At the RPBE level, MgCdGe2P4 (I-4) (+2.4% biaxial strain in the (001) plane) shows a calculated smallest direct gap of 0.940 eV.